DFT results

Within r2SCAN, Bi<sub>Se</sub> (site 6 of 7) in W<sub>3</sub>MoSSe<sub>7</sub> (space group Pm) (1-in-14 replacement) (remark: doubtful: the moment doesn't fit the electron count, so bands are partly filled on this k-mesh) is found to have a total spin magnetic moment of the cell of 0.880 μB and a maximum spin magnetic moment on a single atom of 0.137 μB.

Within LDA, B<sub>3</sub>P<sub>2</sub>As (space group Pmm2) is found to have a computed largest eigenvalue gap in the neighborhood of the Fermi level of 1.055 eV and a computed occupied-unoccupied gap of 1.055 eV.

Within N12, V<sub>Ta</sub><sup>0</sup> (site 2 of 2) in zirconium tantalum carbide (ZrTa<sub>3</sub>C<sub>4</sub>) (space group Pmmm) (32-atom simulation cell) is found to have a DOS near E<sub>F</sub> (about ±0.4 eV) of 0.265 states/eV per atom.

intermetallic Pt<sub>8</sub>PdCu<sub>2</sub> (space group C2/m) was studied in PBEsol, where its θ<sub>D</sub>^el equals 277.0 K.